DFT results

Task: estimate the LAK on r²SCAN geometries result for cubic SiC (3C, F-43m) with 6.25% of the silicon atoms replaced by zinc (3.0×10²¹ cm⁻³) (non-SOC calculation, ordered array of neutral impurities, host at its undoped r2SCAN lattice constants) (remark: not checked against measurements; its carriers are neither clearly free nor bound).
Answer: magnetic moment per impurity atom 1.98 Bohr magnetons, local magnetization on Zn 0.19 Bohr magnetons and magnetization on the sites adjacent to Zn 0.70 Bohr magnetons

Task: estimate the HSE06 on r²SCAN geometries result for 4H-SiC:V (P63mc, 1.56% of Si sites, [V] = 7.6×10²⁰ cm⁻³) (ordered array of neutral impurities on quasi-cubic (k) sites, 4 nearest-neighbor C, pure host's r2SCAN lattice, local symmetry C_1h, spin-orbit coupling neglected) (remark: not checked against measurements; another form is close in energy, and other methods may prefer it).
Answer: magnetic moment per impurity atom 1 Bohr magnetons, local magnetization on V 1.01 Bohr magnetons and magnetization on the sites adjacent to V -0.09 Bohr magnetons

Task: estimate the TASK on r²SCAN geometries result for cubic SrTiO3 (Pm-3m) with Ce on 6.25% of the Sr sites (1.0×10²¹ cm⁻³) (periodic array of neutral dopants, at the undoped r2SCAN lattice, no spin-orbit coupling) (remark: not checked against measurements; forms that distort the whole host were lower).
Answer: magnetic moment per impurity atom 0.93 Bohr magnetons, local magnetization on Ce 0.90 Bohr magnetons and magnetization on the sites adjacent to Ce -0.04 Bohr magnetons

Q: What does LAK on r²SCAN geometries give for β-Ga2O3 (C2/m) containing Ta_Ga defects at 9.5×10²⁰ cm⁻³ (2.5% of all Ga sites) (neutral dopant in a periodic supercell, site coordinated by 6 O, undoped r2SCAN lattice parameters, C_s site symmetry, without SOC) (remark: not checked against measurements)?
A: The magnetic moment per impurity atom is 0.99 Bohr magnetons, the local magnetization on Ta is 0.72 Bohr magnetons and the magnetization on the sites adjacent to Ta is 0.01 Bohr magnetons.

Q: What does LAK on r²SCAN geometries give for bulk InAs (F-43m) in which 3.12% of the indium sites are occupied by zirconium (impurity density 5.6×10²⁰ cm⁻³) (periodic array of neutral dopants, at the undoped r2SCAN+rVV10 lattice, site symmetry 222, no spin-orbit coupling) (remark: not checked against measurements; another form is close in energy, and other methods may prefer it; dopant states pin the Fermi level, so the carrier count is an estimate)?
A: The magnetic moment per impurity atom is 0.93 Bohr magnetons, the local magnetization on Zr is 0.54 Bohr magnetons and the magnetization on the sites adjacent to Zr is -0.06 Bohr magnetons.